Simulation summary

compound  case  method  remark  migration barrier (in all three dimensions) [eV]
SiC  V migration by the interstitial mechanism, 3C, charge 0, unpaired electrons: 5  HSE06  In r2SCAN, at the highest saddle, a mostly filled level lies 0.13 eV above the host's conduction edge, so with that method's gap the defect may not hold this charge there; If the spin changes on the way, to 3 unpaired electrons, the barrier in r2SCAN could be as low as 2.88 eV; If the spin changes on the way, to 3 unpaired electrons, the barrier in HSE06 could be as low as 2.90 eV; If the spin changes on the way, to 1 unpaired electrons, the barrier in r2SCAN in the smaller cell could be as low as 3.09 eV; this method missed its lab check  3.50